compound & space group & case & method & remark & result \\
\hline
InCu3O2 & P2 & -1.2% uniaxial strain along [100] & DFT (PBE) & - & strain energy per atom 0.107 meV atom⁻¹; uniaxial stress σ (positive in tension) -0.174 GPa \\
AlVRe2 & No. 216 & +1.5% axial strain in the [001] direction & DFT (PBE) & doubtful: it includes the strain energy of another functional's geometry & strain energy per atom -0.340 meV atom⁻¹ \\
CdZn5O6 & No. 156 & (0001)-plane biaxial strain: -1% & DFT (PBE) & - & strain energy per atom 1.516 meV atom⁻¹; mean in-plane normal stress in the tension-positive convention -1.883 GPa \\
stibnite-type Bi2S3 & - & (001)-plane biaxial strain: -2.4% & r²SCAN+D3(BJ) & - & strain energy per atom 7.569 meV atom⁻¹; mean in-plane normal stress in the tension-positive convention -2.054 GPa \\
Pb2BiTaO6 & No. 148 & -1% axial strain in the [11-20] direction & DFT (PBE) & - & strain energy per atom 0.526 meV atom⁻¹; uniaxial stress σ (positive in tension) -0.985 GPa \\
SnSiGe2 & No. 115 & (001)-plane biaxial strain: -1% & GFN1-xTB (tight binding) & - & strain energy per atom 1.353 meV atom⁻¹; mean in-plane normal stress in the tension-positive convention -0.826 GPa \\
In2Si2O7 & No. 12 & (100)-plane biaxial strain: +1.5% & DFT-LDA & - & strain energy per atom 3.572 meV atom⁻¹; mean in-plane normal stress in the tension-positive convention 3.397 GPa \\
tetradymite-type Sb2SeTe2 & R-3m & +0.8% biaxial strain in the (0001) plane & PET-OMat-S+D3(BJ) (machine-learned potential) & - & strain energy per atom 0.568 meV atom⁻¹; mean in-plane normal stress in the tension-positive convention 0.379 GPa \\